Computed values

We ran r²SCAN on Ni5GaSi (P4/mmm, #123) and found that its field gradient Vzz (Ga) is -1.37 ×10²¹ V/m², its field gradient's asymmetry (Ga) is 0.00, its quadrupole coupling size (Ga) is 5.67 MHz, its highest NQR line (Ga) is 2.84 MHz, its field gradient Vzz (Si) is 0.53 ×10²¹ V/m² and its field gradient's asymmetry (Si) is 0.00.

When BaTi3Nb4O17 (Cmcm, #63) is calculated with r²SCAN, the field gradient Vzz (Ba) is -21.0 ×10²¹ V/m², the field gradient's asymmetry (Ba) is 0.79, the quadrupole coupling size (Ba) is 120 MHz and the highest NQR line (Ba) is 65.8 MHz.

When Y3Ni2Al7 (R-3m, #166) is calculated with r²SCAN, the field gradient Vzz (Ni) is 1.04 ×10²¹ V/m², the field gradient's asymmetry (Ni) is 0.00, the quadrupole coupling size (Ni) is 4.08 MHz and the highest NQR line (Ni) is 2.04 MHz.

We ran r²SCAN on Sr4Au3Sn (Pmm2, #25) and found that its field gradient Vzz (Sn) is 6.77 ×10²¹ V/m² and its field gradient's asymmetry (Sn) is 0.46.

We ran r2SCAN+rVV10 on BaNbS4 (C2/c, #15) and found that its field gradient Vzz (Ba) is 6.46 ×10²¹ V/m², its field gradient's asymmetry (Ba) is 0.60, its quadrupole coupling size (Ba) is 36.9 MHz, its highest NQR line (Ba) is 19.5 MHz, its field gradient Vzz (Nb) is 13.0 ×10²¹ V/m² and its field gradient's asymmetry (Nb) is 0.56.

We ran r²SCAN on CaYPt2In4 (Amm2, #38) and found that its field gradient Vzz (Ca) is 3.03 ×10²¹ V/m², its field gradient's asymmetry (Ca) is 0.93, its quadrupole coupling size (Ca) is 2.99 MHz, its highest NQR line (Ca) is 0.581 MHz, its field gradient Vzz (Y) is 8.92 ×10²¹ V/m² and its field gradient's asymmetry (Y) is 0.86.

We ran r²SCAN on Y3Au4Al2 (C2/m) and found that its field gradient Vzz (Al) is 3.17 ×10²¹ V/m², its field gradient's asymmetry (Al) is 0.41, its quadrupole coupling size (Al) is 11.2 MHz and its highest NQR line (Al) is 3.27 MHz.

When La6CoPd3 (P21/c) is calculated with r²SCAN, the field gradient Vzz (Co) is -6.25 ×10²¹ V/m², the field gradient's asymmetry (Co) is 0.99, the quadrupole coupling size (Co) is 63.5 MHz and the highest NQR line (Co) is 12.2 MHz.

When C5H9N2O4P (P2_1, #4) is calculated with r2SCAN+rVV10, the field gradient Vzz (P) is -2.54 ×10²¹ V/m² and the field gradient's asymmetry (P) is 0.41.

When C6H8N2O2 (P21/c) is calculated with r2SCAN+rVV10, the field gradient Vzz (O) is 25.2 ×10²¹ V/m², the field gradient's asymmetry (O) is 0.55, the quadrupole coupling size (O) is 15.6 MHz, the highest NQR line (O) is 4.44 MHz, the field gradient Vzz (N) is 3.53 ×10²¹ V/m² and the field gradient's asymmetry (N) is 0.38.

When Zr5Pb3Sn (P63/mcm) is calculated with r²SCAN, the field gradient Vzz (Pb) is -14.3 ×10²¹ V/m², the field gradient's asymmetry (Pb) is 0.83, the field gradient Vzz (Sn) is 17.8 ×10²¹ V/m² and the field gradient's asymmetry (Sn) is 0.00.

We ran r2SCAN+U on NiRhO4 (I41md) and found that its field gradient Vzz (Ni) is -0.74 ×10²¹ V/m², its field gradient's asymmetry (Ni) is 0.69, its quadrupole coupling size (Ni) is 2.91 MHz, its highest NQR line (Ni) is 1.57 MHz, its field gradient Vzz (Rh) is -11.4 ×10²¹ V/m² and its field gradient's asymmetry (Rh) is 0.46.